When the point defect $\mathrm{H_{i}}$ in amorphous Ge$_{33.33}$O$_{66.67}$ (mean over sites) is calculated with hybrid DFT (HSE06) (remark: this method failed its lab check; a learned potential made the glass), the (0/1+) thermodynamic transition level above the valence band edge is 4.28 eV, the (0/1+) thermodynamic transition level below the conduction band edge is 0.95 eV, the (1−/0) thermodynamic transition level above the valence band edge is 3.94 eV, the (1−/0) thermodynamic transition level below the conduction band edge is 1.28 eV, the (1−/1+) thermodynamic transition level above the valence band edge is 4.11 eV and the (1−/1+) thermodynamic transition level below the conduction band edge is 1.11 eV.
We ran r²SCAN+rVV10 on amorphous Sb$_{32}$Si$_7$Te$_{61}$ (remark: a learned potential made the glass) and found that its ion-clamped dielectric constant is 18.6 and its relative permittivity ε$_r$ (static) is 46.0.